Calculations on the N-S pair (N_{C}–S_{C}) in 4H-SiC (4H polytype, charge 0, spin 1/2, on the hexagonal site of C and the quasi-cubic site of C, about Cs symmetry, nucleus: Si with 4 C at 1.88 to 1.90 Å, 2.75 Å from the atom with the most spin, mean of 2 alike) with hybrid DFT (HSE06) (remark: probably depends on the cell's size; the isotropic part lacks core polarization) yield an isotropic ²⁹Si hyperfine coupling a of -10.4 MHz and an axial ²⁹Si hyperfine coupling b (A∥ = a + 2b) of -1.96 MHz.
With r2SCAN on HSE06 geometries, we obtain for Zr on Si's site next to interstitial O in α-quartz SiO2 [P3221] (charge +1, spin 1/2, about C1 symmetry, nucleus: Si with 4 O at 1.60 to 1.64 Å, 3.52 Å from the atom with the most spin) (remark: the isotropic part lacks core polarization) an isotropic ²⁹Si hyperfine coupling a of -0.20 MHz and an axial ²⁹Si hyperfine coupling b (A∥ = a + 2b) of -0.31 MHz.
With r2SCAN on HSE06 geometries, we obtain for substitutional S (S_{Si}) in diamond cubic Si [Fd3̄m] (charge +1, spin 1/2, about Td symmetry, nucleus: Si with 4 Si at 2.35 to 2.37 Å, 3.77 Å from the atom with the most spin, mean of 12 alike) (remark: the isotropic part lacks core polarization) an isotropic ²⁹Si hyperfine coupling a of -10.3 MHz and an axial ²⁹Si hyperfine coupling b (A∥ = a + 2b) of -0.65 MHz.
Calculations on the Si-Si pair (Si_{N}–Si_{N}) in β-Si₃N₄ (charge -1, spin 1/2, on the N site with 3 Si at a mean 1.73 Å and the N site with 3 Si at a mean 1.73 Å, about C1 symmetry, nucleus: Si with 4 N at 1.73 to 1.74 Å, 5.29 Å from the atom with the most spin) with DD-PBE0 on HSE06 geometries (remark: this charge is never the stable one; the isotropic part lacks core polarization) yield an isotropic ²⁹Si hyperfine coupling a of -32.0 MHz and an axial ²⁹Si hyperfine coupling b (A∥ = a + 2b) of -1.72 MHz.